Simulation summary

With r2SCAN, we obtain for MnNb3 (space group Immm) a spectral extent of optical hyperbolicity of 0.00 eV and a mean imaginary dielectric constant ε₂ due to interband transitions at wavelengths of 800 to 2500 nm of 66. Calculations on AgPdSc4Zn2 (space group R-3m) with r2SCAN yield an elastic tensor component C11 of 156 GPa, an elastic tensor component C12 of 65.8 GPa, an elastic tensor component C13 of 54.3 GPa, an elastic tensor component C33 of 170 GPa, an elastic tensor component C44 of 36.1 GPa and an elastic tensor component C14 of -13.6 GPa. With r2SCAN, we obtain for MnCuAuGa (space group F-43m) a cell volume per atom of 14.8 Å³/atom. With r2SCAN, we obtain for Mn4MoSc (space group F-43m) a Re(ε) at 633 nm of 5.4 and an imaginary permittivity ε″ at 633 nm of 26. Calculations on As2AuNi (space group P-3m1) with r2SCAN yield a minimum Ni–As interatomic distance of 2.44 Å and a minimum Ni–Au interatomic distance of 2.66 Å. With r2SCAN, we obtain for Pd9Pt2Sb (space group P4/mmm) a mean Bader charge on palladium atoms of -0.02 e, a mean Bader charge on platinum atoms of -0.25 e and a mean Bader charge on antimony atoms of 0.71 e. With r2SCAN+U, we obtain for BaBi2CoO2(PO4)2 (space group P21/c) a net spin moment of 0.19 μ_B/atom. With r2SCAN, we obtain for Ca3GaNa3P4 (space group P63mc) an absolute value of the nuclear quadrupole coupling constant of calcium of 1.05 MHz, a highest Ca NQR frequency of 0.206 MHz, a principal component of the electric field gradient at the gallium site of 2.85 ×10²¹ V/m², a η of the EFG at Ga of 0.00, an absolute value of the nuclear quadrupole coupling constant of gallium of 11.8 MHz and a highest Ga NQR frequency of 5.90 MHz. Calculations on NaLi2CoF6 (space group P1) with r2SCAN+U yield an E(VB) − E(VB−1) in the spin channel of the valence-band maximum of 0.03 eV. Calculations on CoFe4Ge2 (space group R-3m) with r2SCAN yield a mean Bader charge on iron atoms of 0.14 e, a mean Bader charge on cobalt atoms of -0.11 e and a mean Bader charge on germanium atoms of -0.24 e. With r2SCAN, we obtain for As2CaRh5 (space group Immm) a plasma frequency ωp of 3.62 eV, an rms Fermi velocity ⟨v_F²⟩^(1/2) of 3.75 ×10⁵ m/s, a λ × ρ0 of 15.5 ×10⁻¹⁶ Ω m², a minimum plasma frequency of 3.06 eV, a ħω_p (max) of 3.88 eV and a ρλ along the most favorable axis of 14.0 ×10⁻¹⁶ Ω m². With r2SCAN+U, we obtain for nickel niobate (space group P-1) an elastic tensor component C11 of 159 GPa, an elastic tensor component C12 of 69.9 GPa, an elastic tensor component C13 of 65.6 GPa, an elastic tensor component C22 of 161 GPa, an elastic tensor component C23 of 60.3 GPa and an elastic tensor component C33 of 164 GPa.